First-principles data

[scalar-relativistic r2SCAN] isolated neutral Cu–Ba atom pair, lowest state identified, spin-unrestricted SCF: expectation value of S² at a separation of 1.3 Å = 0.77, expectation value of S² at a separation of 1.4 Å = 0.77, expectation value of S² at a separation of 1.5 Å = 0.77, expectation value of S² at a separation of 1.6 Å = 0.77, expectation value of S² at a separation of 1.8 Å = 0.77, expectation value of S² at a separation of 2 Å = 0.77
[scalar-relativistic r2SCAN] isolated neutral Y–Cs atom pair, lowest state identified, spin-unrestricted SCF: expectation value of S² at a separation of 2.4 Å = 2.04, expectation value of S² at a separation of 2.6 Å = 2.05, expectation value of S² at a separation of 2.8 Å = 2.08, expectation value of S² at a separation of 3 Å = 2.12, expectation value of S² at a separation of 3.25 Å = 2.16
[scalar-relativistic r2SCAN] free pair of neutral helium atoms, lowest state identified, spin-unrestricted SCF: expectation value of S² at a separation of 0.05 Å = 0.00, expectation value of S² at a separation of 0.07 Å = 0.09, expectation value of S² at a separation of 0.1 Å = 0.24, expectation value of S² at a separation of 0.125 Å = 0.35, expectation value of S² at a separation of 0.15 Å = 0.47, expectation value of S² at a separation of 0.2 Å = 0.72
[scalar-relativistic r2SCAN] isolated neutral Te–I atom pair, lowest state identified, spin-unrestricted SCF: expectation value of S² at a separation of 1.4 Å = 0.76, expectation value of S² at a separation of 1.5 Å = 0.76, expectation value of S² at a separation of 1.6 Å = 0.76, expectation value of S² at a separation of 1.8 Å = 0.76, expectation value of S² at a separation of 2 Å = 0.76, expectation value of S² at a separation of 2.2 Å = 0.76
[scalar-relativistic r2SCAN] free pair of neutral strontium atoms, lowest state identified, spin-unrestricted SCF: expectation value of S² at a separation of 2.2 Å = 2.03, expectation value of S² at a separation of 2.4 Å = 2.07, expectation value of S² at a separation of 2.6 Å = 2.11, expectation value of S² at a separation of 2.8 Å = 2.14, expectation value of S² at a separation of 3 Å = 1.15, expectation value of S² at a separation of 3.25 Å = 1.16
[scalar-relativistic r2SCAN] isolated neutral Cr–Se atom pair, lowest state identified, spin-unrestricted SCF: expectation value of S² at a separation of 0.6 Å = 0.00, expectation value of S² at a separation of 0.7 Å = 2.00, expectation value of S² at a separation of 0.8 Å = 2.00, expectation value of S² at a separation of 0.9 Å = 2.01, expectation value of S² at a separation of 1 Å = 6.01, expectation value of S² at a separation of 1.1 Å = 12.01
[scalar-relativistic r2SCAN] isolated neutral Y–Cd atom pair, lowest state identified, spin-unrestricted SCF: expectation value of S² at a separation of 0.3 Å = 0.78, expectation value of S² at a separation of 0.35 Å = 3.76, expectation value of S² at a separation of 0.4 Å = 3.75, expectation value of S² at a separation of 0.45 Å = 3.77, expectation value of S² at a separation of 0.5 Å = 3.76, expectation value of S² at a separation of 0.6 Å = 8.75
[scalar-relativistic r2SCAN] isolated neutral Ga–Hg atom pair, lowest state identified, spin-unrestricted SCF: expectation value of S² at a separation of 2.4 Å = 0.76, expectation value of S² at a separation of 2.6 Å = 0.76
[scalar-relativistic r2SCAN] isolated neutral Ne–Cl atom pair, lowest state identified, spin-unrestricted SCF: expectation value of S² at a separation of 2.6 Å = 0.76, expectation value of S² at a separation of 2.8 Å = 0.76
[scalar-relativistic r2SCAN] isolated neutral Rb–Ba atom pair, lowest state identified, spin-unrestricted SCF: expectation value of S² at a separation of 0.8 Å = 0.76, expectation value of S² at a separation of 0.9 Å = 0.76, expectation value of S² at a separation of 1 Å = 0.76, expectation value of S² at a separation of 1.1 Å = 0.76, expectation value of S² at a separation of 1.2 Å = 0.76, expectation value of S² at a separation of 1.3 Å = 0.82
[scalar-relativistic r2SCAN] isolated neutral Cd–Lu atom pair, lowest state identified, spin-unrestricted SCF: expectation value of S² at a separation of 2.6 Å = 0.94, expectation value of S² at a separation of 2.8 Å = 0.92
[scalar-relativistic r2SCAN] isolated neutral Cd–Sn atom pair, lowest state identified, spin-unrestricted SCF: expectation value of S² at a separation of 0.8 Å = 0.00, expectation value of S² at a separation of 0.9 Å = 0.00, expectation value of S² at a separation of 1 Å = 0.00, expectation value of S² at a separation of 1.1 Å = 0.00, expectation value of S² at a separation of 1.2 Å = 2.01, expectation value of S² at a separation of 1.3 Å = 2.01
[scalar-relativistic r2SCAN] isolated neutral Al–K atom pair, lowest state identified, spin-unrestricted SCF: expectation value of S² at a separation of 2.6 Å = 2.02, expectation value of S² at a separation of 2.8 Å = 2.01
[scalar-relativistic r2SCAN] an isolated pair of neutral Zn and Bi atoms, lowest electronic state found, spin-unrestricted: expectation value of S² at a separation of 2.4 Å = 3.76, expectation value of S² at a separation of 2.6 Å = 3.77, expectation value of S² at a separation of 2.8 Å = 3.77
[scalar-relativistic r2SCAN] isolated neutral C–Ta atom pair, lowest state identified, spin-unrestricted SCF: expectation value of S² at a separation of 0.2 Å = 0.75, expectation value of S² at a separation of 0.25 Å = 0.75, expectation value of S² at a separation of 0.3 Å = 0.75, expectation value of S² at a separation of 0.35 Å = 0.75, expectation value of S² at a separation of 0.4 Å = 0.75, expectation value of S² at a separation of 0.45 Å = 0.75
[scalar-relativistic r2SCAN] isolated neutral Al–Ga atom pair, lowest state identified, spin-unrestricted SCF: expectation value of S² at a separation of 0.5 Å = 0.00, expectation value of S² at a separation of 0.6 Å = 2.01, expectation value of S² at a separation of 0.7 Å = 0.00, expectation value of S² at a separation of 0.8 Å = 2.01, expectation value of S² at a separation of 0.9 Å = 2.01, expectation value of S² at a separation of 1 Å = 2.01
[scalar-relativistic r2SCAN] isolated neutral Be–Cd atom pair, lowest state identified, spin-unrestricted SCF: expectation value of S² at a separation of 0.125 Å = 2.01, expectation value of S² at a separation of 0.15 Å = 2.01, expectation value of S² at a separation of 0.2 Å = 2.02, expectation value of S² at a separation of 0.25 Å = 2.03, expectation value of S² at a separation of 0.3 Å = 2.03, expectation value of S² at a separation of 0.35 Å = 2.03
[scalar-relativistic r2SCAN] an isolated pair of neutral B and Pb atoms, lowest electronic state found, spin-unrestricted: expectation value of S² at a separation of 1.1 Å = 0.76, expectation value of S² at a separation of 1.2 Å = 0.76, expectation value of S² at a separation of 1.3 Å = 0.76, expectation value of S² at a separation of 1.4 Å = 0.76, expectation value of S² at a separation of 1.5 Å = 0.76, expectation value of S² at a separation of 1.6 Å = 0.76
[scalar-relativistic r2SCAN] isolated neutral Pd–La atom pair, lowest state identified, spin-unrestricted SCF: expectation value of S² at a separation of 0.35 Å = 0.76, expectation value of S² at a separation of 0.4 Å = 0.76, expectation value of S² at a separation of 0.45 Å = 3.75, expectation value of S² at a separation of 0.5 Å = 3.76, expectation value of S² at a separation of 0.6 Å = 8.76, expectation value of S² at a separation of 0.7 Å = 3.76
[scalar-relativistic r2SCAN] isolated neutral He–W atom pair, lowest state identified, spin-unrestricted SCF: expectation value of S² at a separation of 2.4 Å = 12, expectation value of S² at a separation of 2.6 Å = 12, expectation value of S² at a separation of 2.8 Å = 12, expectation value of S² at a separation of 3 Å = 12
[scalar-relativistic r2SCAN] isolated neutral Ne–Re atom pair, lowest state identified, spin-unrestricted SCF: expectation value of S² at a separation of 2 Å = 8.79, expectation value of S² at a separation of 2.2 Å = 8.79, expectation value of S² at a separation of 2.4 Å = 8.79, expectation value of S² at a separation of 2.6 Å = 8.79, expectation value of S² at a separation of 2.8 Å = 8.79, expectation value of S² at a separation of 3 Å = 8.79
[scalar-relativistic r2SCAN] isolated neutral Mg–Sb atom pair, lowest state identified, spin-unrestricted SCF (remark: the basis may hold a barely bound electron too tightly): expectation value of S² at a separation of 0.4 Å = 0.75
[scalar-relativistic r2SCAN] isolated neutral Mg–Rb atom pair, lowest state identified, spin-unrestricted SCF: expectation value of S² at a separation of 1.1 Å = 0.85, expectation value of S² at a separation of 1.2 Å = 0.82, expectation value of S² at a separation of 1.3 Å = 0.81, expectation value of S² at a separation of 1.4 Å = 0.80, expectation value of S² at a separation of 1.5 Å = 0.79, expectation value of S² at a separation of 1.6 Å = 0.79
[scalar-relativistic r2SCAN] isolated neutral Ge–Cd atom pair, lowest state identified, spin-unrestricted SCF: expectation value of S² at a separation of 2.4 Å = 2.01